compound  space group  case  method  remark  result
magnesium aluminate spinel  Fd-3m  mercury substituting for aluminum, site fraction 1/16  DFT-HSE06  -  net magnetic moment of the simulation cell (spin only) 1 μB; largest on-site spin moment 0.188 μB
cubic zirconium vanadate  Pa-3  tungsten substituting for vanadium, site fraction 1/8  SCAN0  doubtful  net magnetic moment of the simulation cell (spin only) 1 μB